ScZrIn, film with its surfaces parallel to the (100) planes, about 8 Å thick, with Ga for the outermost In by HISS+SOC => WF 3.21 eV
Ti5In2Sn (I4/mmm), (100) surface, 6.2 Å film by PBEsol => WF 4.20 eV
CaGa2Sn(1 0 0) (Pnma), 10.7 Å film by r2SCAN+D3(BJ) => WF 3.71 eV
Pd2Cu3Ga8 (Cmmm), (010) surface, 18.4 Å film by PBEsol => WF 4.46 eV
Mg3Ga (Pm-3m), (111) surface, 10.0 Å film by r2SCAN => WF 3.85 eV
SrMgAg5, film with its surfaces parallel to the (100) planes, about 7 Å thick, with Au for the outermost Ag by HSE06 => WF 4.10 eV
Zr2PtSi2Ge, film with its surfaces parallel to the (100) planes, about 8 Å thick (on the ordered crystal's own axes) by SG4 => WF 4.09 eV
PtNi3(10-10) (R-3m), 6.0 Å film by HSE06 => WF 4.56 eV
PtNi4CuAl4 (Amm2), (010) surface, 7.6 Å film by BEEF-vdW => WF 4.94 eV
Sc2NO (C2/c), (001) surface, 8.9 Å film by HISS => WF 1.80 eV
TaAu2Cu(1 1 0) (P4/mmm), 8.2 Å film by MS1 => WF 4.70 eV
CoCuAl (P21/m), (100) surface, 7.7 Å film by r2SCAN+rVV10 (remark: doubtful: the cells may be in different spin or electronic states, so their differences needn't come from the stated change) => WF 4.55 eV
YNbN2(11-20) (P6_3/mmc), 4.7 Å film by HISS => WF 3.21 eV
PuIn (P4/mmm), (110) surface, 13.2 Å film by LDA => WF 4.01 eV
VPd5Cu4(1 1 0) (P4/mmm), 8.5 Å film by HSE06 (remark: doubtful) => WF 4.70 eV
Fe6CoPd5 (Immm), (001) surface, 5.6 Å film by r2SCAN => WF 4.53 eV